Calculated properties

CO₂ adsorbed at the bare (1̄11) face of monoclinic HfO₂, molecularly adsorbed at 0.76 per nm²; r2SCAN+rVV10; surface deformation energy: 1.89 eV; distortion energy of the adsorbate, E_dist,ads: 2.75 eV; interaction energy between the deformed adsorbate and the deformed surface: -6.08 eV; nonlocal dispersion contribution to the adsorption energy: -0.28 eV; change in zero-point energy upon adsorption: 0.08 eV; ω_max of the adsorbate (harmonic): 1570 1/cm